Computed values

Calculations on alpha-FeSO₄ in Cmcm with DFT-PBEsol yield a magnetic moment of 0.7 μ_B/atom.